DFT results

Sm1 Te2 Tl1 (R-3m) | r²SCAN+rVV10 | shear modulus of elasticity 21.3 GPa | E 53.0 GPa | transverse contraction ratio 0.25 | ρ 7.22 g/cm³ | bulk modulus B 35.0 GPa | universal elastic anisotropy (AU) 1.6; vs lab value: density 7.08 g/cm³ (α-NaFeO2 type, X-ray density)
B1 S1 Ta1 (P-3m1) | r²SCAN+rVV10 | orbital-resolved DOS at EF for Ta 5d (eV⁻¹ per Ta atom) 0.33 | orbital-resolved DOS at EF for B 2p (eV⁻¹ per B atom) 0.043 | orbital-resolved DOS at EF for S 3p (eV⁻¹ per S atom) 0.076